Simulation summary

[hybrid DFT (HSE06)] hexagonal Hf4C2GeZn in P-6m2: formation energy = -0.77 eV per atom